## W(CO)6 adsorbed on α-cristobalite SiO2(101) with 4.9 F per nm², molecular adsorption, coverage 0.61 nm⁻²
r2SCAN+rVV10 results
minimum non-bonding separation of adsorbate O from surface Si: 3.38 Å